compound  space group  system  theory  remark  result
orthorhombic Ba<sub>2</sub>ZnAl<sub>2</sub>  Immm, orthorhombic  -  PBEsol  -  lowest ω<sub>opt</sub>(Γ) (< 0 if imaginary) 50.04 1/cm
trigonal YScCu<sub>2</sub>O<sub>4</sub>  P-3m1, trigonal  -  M06-HF  -  calculated maximum bandgap in the neighbourhood of the Fermi energy 10.59 eV; calculated gap between the highest occupied and lowest unoccupied levels 10.59 eV
trigonal CdZn<sub>3</sub>S<sub>3</sub>Se  P3m1, trigonal  neutral cadmium-on-zinc antisite (Cd<sub>Zn</sub>) (next to 1 S and 3 Se), 32-atom cell, chemical potentials of the pure elements  PBEsol+D3(BJ)  doubtful: it includes the strain energy of another functional's geometry  E<sub>f</sub> 0.34 eV
rhombohedral Ba<sub>2</sub>RuAlO<sub>6</sub>  R-3m, rhombohedral  neutral oxygen vacancy (V<sub>O</sub>) (site 2 of 2), periodic cell with 40 atoms  MS0  not the ground state  cell spin magnetic moment 10 μ_B; maximum local spin moment 1.870 μ_B
cubic YFeF<sub>6</sub>  Fm-3m, cubic  (001) surface plane, thickness t = 12.3 Å  HISS  -  maximum local spin moment 4.340 μ_B
RhBr3  C2/m  sheet, 1 layer  HSE06+BSE  -  ground-state direct-exciton binding energy 1.653 eV; lowest bright exciton energy 1.961 eV
delafossite ScAgO2  R-3m  (11-20) surface, 9.6 Å film  r²SCAN+D3(BJ)  -  E<sub>vac</sub> − E<sub>VBM</sub> 4.92 eV
triclinic SnPb<sub>2</sub>Si<sub>3</sub>C<sub>4</sub>Ge<sub>2</sub>  P1, triclinic  -  PBEsol  -  calculated energy band gap 0.00 eV